Q: What does HSE give for Ir1 Rh1 Ru1 Ta1 (space group Pmmm)?
A: The density of states N(E) averaged over approximately E_F ± 0.2 eV is 0.447 states/eV per atom and the mean carrier speed at the Fermi energy is 6.589 10⁵ m/s.

Q: What does PET-OMat-S (machine-learned potential) give for Au1 Pd1 Sb1 (space group P2_13)?
A: The formation energy per atom is -0.20 eV atom⁻¹.